Calculated properties

At the ωB97M-V without VV10//ωB97X-D3(BJ) level, gaseous AlMe2(acac) (name: (acetylacetonato)dimethylaluminium) shows a dipole moment of 4.69 D.
At the B2GP-PLYP-D3(BJ)//ωB97X-D3(BJ) level, the dipolar dissociation (DD) channel e + RuO₂H₂ → H⁻ + [RuO₂H]⁺ + e (gas phase, rearranged cation) (remark: not checked against measurements) shows a reaction threshold energy from thermochemistry at 0 K of 11.79 eV.
At the ωB97X-D3(BJ) level, gaseous NiH2⁺ (doublet, rearranged, cation of: nickel dihydride) shows a Hirshfeld charge of the nickel atom of 0.78 e, a Hirshfeld partial charge on each hydrogen atom of 0.11 e, a net Hirshfeld spin population at the Ni site of 0.98 and a Hirshfeld ρ_s per H atom of 0.01.
According to r2SCAN+rVV10, pyrrole adsorbed on hydroxylated monoclinic ZrO2(-111), with 4.5 bridging OH per nm² (adsorbed as the whole molecule, 0.75 per square nanometre) (remark: not checked against measurements) has an adsorption energy (negative if bound) of -1.00 eV.
At the rev-vdW-DF2//r2SCAN+rVV10 level, Si₂Cl₆/chlorinated m-HfO₂(1̄11) with 2.3 terminal + 6.9 bridging Cl nm⁻² (adsorbed as the whole molecule, 0.76 per square nanometre) (remark: not checked against measurements) shows an adsorption energy (negative if bound) of -0.40 eV.
According to DFT-r2SCAN, one additional H atom incorporated in an amorphous Ta₅₀N₃₂O₁₈ matrix (mean across supercells, equilibrium occupancy θ = 0.5 at the most stable site, ideal H₂ gas) (remark: not checked against measurements; a learned potential made the glass) has a log₁₀(P_gas/1 bar) at T = 25 °C of -13.6, a log₁₀(P_gas/1 bar) at T = 100 °C of -9.5 and a log₁₀(P_gas/1 bar) at T = 400 °C of -2.1.
At the r2SCAN on HSE06 geometries level, Al on N's site in wurtzite AlN [P63mc] (charge +3, spin 1/2, about C1 symmetry, nucleus: N with 4 Al at 1.81 to 1.89 Å, 3.07 Å from the atom with the most spin) (remark: this charge is never the stable one; in a test radical the isotropic part was over 25% off the all-electron value) shows a ¹⁴N Fermi contact hyperfine constant of 18.6 MHz and a ¹⁴N anisotropic hyperfine constant b (A∥ = a + 2b) of 3.30 MHz.
At the rev-vdW-DF2 level, the reaction Ti(N(CH3)2)* + H* → Ti* + HN(CH3)2* on N/Ti-terminated TiN(100) (remark: this method puts whole depositions too far uphill) shows a ΔE of reaction with adsorbates at infinite separation of 0.52 eV.